Simulation summary

[transition-state theory on rev-vdW-DF2//r2SCAN+rVV10 (no better than guessing on published processes)] pristine Cu(111) compared to a-Ta2O5 with a surface OH density of 4.7 per nm², initial uptake of (cyclopentadienyl)trimethoxohafnium with no inhibitor, precursor supplied at 10 Pa (remark: this method missed its lab check on sticking probabilities; first steps on ideal surfaces, not a film's selectivity; one patch of a glass that a learned potential made; the limits are for a further step that takes 1 s or no time; the slab has a lower form; this approach missed its lab check on selectivity): lower limit of the common logarithm of the Cu(111)-to-Ta2O5 uptake-rate ratio at 350 °C = -8.4